Computed values

Zr5Se3S (#8) by AM05 (remark: doubtful: it includes the strain energy of another functional's geometry) -> mixing enthalpy with respect to I4/m Zr5Se4 and I4/m Zr5S4 1.425 meV/atom